Simulation summary

ruarsite (RuAsS) (P2$_1$/c); r2SCAN; static permittivity: 24.8